tungsten carbide (P$\bar{6}$m2), freestanding 0.51-nm-thick (10$\bar{1}$0)-oriented thin film, 4 atomic layers, unlike faces with the top one C-terminated
functional: PBEsol + non-self-consistent spin-orbit coupling on rescaled r2SCAN geometries
remark: functionals differ widely on its moments; run without spin, though it may be magnetic
electronic density of states at the Fermi energy, N(E$_{F}$): 0.887 states/(eV atom)

tantalum (Im$\bar{3}$m), freestanding [100]-oriented nanowire, 1.52 nm in diameter,, 33 atoms per repeat
functional: PBEsol + non-self-consistent spin-orbit coupling on rescaled r2SCAN geometries
remark: a slightly lower magnetic state may exist
electronic density of states at the Fermi energy, N(E$_{F}$): 1.21 states/(eV atom)

Cu (Fm-3m), free-standing 3.03 nm thick (110) film, 24 atomic layers
functional: PBEsol on rescaled r2SCAN geometries
electronic density of states at the Fermi energy, N(E$_{F}$): 0.294 states/(eV atom)

ruthenium aluminide (Pm$\bar{3}$m), random distribution of Mo on the Al sublattice, 2.8 per 100 lattice sites, or 6% of the Al sites
functional: LDA on PBEsol geometries
electronic density of states at the Fermi energy, N(E$_{F}$): 0.75 states/(eV atom)

molybdenum (Im$\bar{3}$m), randomly located oxygen interstitial defects (O_i), 3.0 per 100 lattice sites
functional: LDA on PBEsol geometries
electronic density of states at the Fermi energy, N(E$_{F}$): 0.64 states/(eV atom)

WSi2 (I4/mmm), free-standing 0.48 nm diameter [110] nanowire, 6 atoms per repeat, as W2Si4
functional: PBEsol + non-self-consistent spin-orbit coupling on rescaled r2SCAN geometries
remark: partly reconstructed from the ideal cut; run without spin, though it may be magnetic
electronic density of states at the Fermi energy, N(E$_{F}$): 0.513 states/(eV atom)

RhAl (Pm-3m), free-standing 0.63 nm thick (110) film, 3 atomic layers, with 8 O atoms/nm² adsorbed in an ordered layer on the top face
functional: PBEsol on rescaled r2SCAN geometries
DOS(E$_{F}$) normalised by the number of atoms in the conductor: 0.498 states/(eV atom)

cobalt monosilicide (P2$_{1}$3), freestanding 1.1-nm-thick (100)-oriented thin film, 20 atomic layers, both faces Co/Si-terminated and cut 0.87 Å above the next Co/Si layer, with 5.2 F atoms/nm² adsorbed in an ordered layer on the top face
functional: PBEsol + non-self-consistent spin-orbit coupling on rescaled r2SCAN geometries
remark: functionals differ widely on its moments
DOS(E$_{F}$) normalised by the number of atoms in the conductor: 0.558 states/(eV atom)

tungsten (Im$\bar{3}$m), random distribution of P on the W sublattice, 6.0 per 100 lattice sites
functional: DFT (PBEsol)
electronic density of states at the Fermi energy, N(E$_{F}$): 0.47 states/(eV atom)

molybdenum phosphide (P$\bar{6}$m2), freestanding 0.84-nm-thick (10$\bar{1}$0)-oriented thin film, 6 atomic layers, unlike faces with the top one P-terminated, with 9.7 F atoms/nm² adsorbed in an ordered layer on the top face
functional: PBEsol on rescaled r2SCAN geometries
DOS(E$_{F}$) normalised by the number of atoms in the conductor: 0.681 states/(eV atom)

rhodium (Fm$\bar{3}$m), freestanding 0.76-nm-thick (100)-oriented thin film, 4 atomic layers, with 6.9 F atoms/nm² adsorbed in an ordered layer on the top face
functional: PBEsol on rescaled r2SCAN geometries
remark: functionals differ widely on its moments
DOS(E$_{F}$) normalised by the number of atoms in the conductor: 1.68 states/(eV atom)

silver (Fm$\bar{3}$m), freestanding [110]-oriented nanowire, 1.32 nm in diameter,, 23 atoms per repeat
functional: PBEsol on rescaled r2SCAN geometries
electronic density of states at the Fermi energy, N(E$_{F}$): 0.274 states/(eV atom)